| compound | case | theory | Bader charge of reacting Sb (TS) [e] | Bader charge of reacting O (TS) [e] | Bader charge of reacting Te (TS) [e] | Bader charge of reacting Si (TS) [e] |
|---|---|---|---|---|---|---|
| SiO2(101) surface (α-cristobalite) bearing 4.9 OH/nm² as single silanols | reaction O-Sb(OEt)2* + Te(SiMe3)2 → O-Sb(OEt)(Te(SiMe3))* + SiMe3(OEt) (ligand swap with a co-reactant; following O-H* + Sb(OEt)3 → O-Sb(OEt)2* + EtOH; the grafted Sb is bonded to one O of the surface), 1.63 nm² surface cell | r2SCAN+rVV10 | 1.87 | -1.30 | -0.78 | 2.71 |